First-principles data

Q: What does DFT (r2SCAN) give for Ni substituting for V in MgV2O4 (I41/amd) (1 in 8)?
A: The near-Fermi-level density of states (DOS, window half-width ≈ 0.4 eV) is 0.458 states/eV per atom, the spin polarization around the Fermi energy is -10.86 % and the max. atomic spin moment ms is 1.639 μ_B.